Computed values

Formula & Space group & Functional & Interband part of Im ε(ω) at a photon energy of 3 eV & Interband part of Im ε(ω) at a photon energy of 5 eV \\
\hline
Y$_{2}$HfTaN$_{4}$ & P2/m, monoclinic & r²SCAN & 2.1 & 3.1 \\